Computed values

MgHgSeTe (space group R3m), P substituting for Se, 1 in 7
functional: DFT (r2SCAN)
ΔE_sub: 1.99 eV

TiVSi4 (space group P2/c), neutral Si vacancy (next to 5 Si, 2 Ti and 3 V), 24-atom cell
functional: DFT (LDA)
density of states N(E) averaged over approximately E_F ± 0.4 eV: 0.439 states/eV per atom

rock-salt scandium nitride(001) (space group Fm-3m, No. 225), thickness t = 8.9 Å
functional: DFT (PBEsol)
density of states N(E) averaged over approximately E_F ± 0.2 eV: 0.017 states/eV per atom

O4TaV(100) (space group Cmmm, No. 65), thickness t = 9.9 Å
functional: DFT (LDA)
density of states N(E) averaged over approximately E_F ± 0.2 eV: 0.416 states/eV per atom
spin polarization P close to the Fermi level: 52.00 %
largest on-site spin moment: 2.119 μB

AlMgO4Sc (space group R3m, No. 160)
functional: DFT (LDA)
length of lattice vector a: 3.213 angstrom
lattice parameter c: 24.61 angstrom
calculated density: 3.627 g/cm^3
⟨d_NN⟩: 1.913 angstrom
mean Al–neighbor distance (5 nearest neighbors): 1.852 angstrom

TiFe3Co2 (space group Cmmm), (100) surface, 4.0 Å film
functional: DFT (PBE)
remark: doubtful
density of states N(E) averaged over approximately E_F ± 0.2 eV: 1.018 states/eV per atom
spin polarization P close to the Fermi level: -47.53 %
largest on-site spin moment: 2.616 μB

LiFeI4 (space group C2/m)
functional: rev-vdW-DF2
average spacing between adjacent layers: 6.591 angstrom

PtAs2 (space group P-3m1)
functional: DFT (PBE)
length of lattice vector a: 3.643 angstrom
lattice parameter c: 4.956 angstrom
calculated density: 10.05 g/cm^3
⟨d_NN⟩: 2.548 angstrom
closest atom–atom distance: 2.548 angstrom
experiment: PtAs2 (sperrylite, Pa-3): density = 10.5 g/cm³ (mineral, specific gravity)